Ag₂ScTi₂S₆ in P-31m by HSE -> maximum absolute site-projected moment within Ti spheres 0.74 μB
CsK4Ag3F12 in Im-3 by HSE -> maximum absolute site-projected moment within Ag spheres 0.41 μB